DFT results

Crystal	System	Method	Remark	Pt 4f7/2 core-level binding energy relative to EF (calibrated against one experimental peak) [eV]	XPS chemical shift of Pt 4f7/2 from the substrate component [eV]	Pt 4f7/2 XPS shift due to initial-state effects, measured from the substrate's own peak [eV]	Core-hole screening contribution to the Pt 4f7/2 BE shift relative to the substrate signal [eV]
bare Pt(111)	surface Pt atom (bonded to 9 Pt, and to Al of the adsorbate; level with the adsorbate-free surface's top heavy atom; one of 3 alike) beside reacted AlEt3 (split into C2H5Al (on Pt) and 2 × C2H5 (on Pt)), coverage 0.94 per nm²	r2SCAN ΔSCF on r2SCAN+rVV10 geometries	its lab check passed, but had no case like this; other products may be lower	71.12	0.06	-0.28	0.34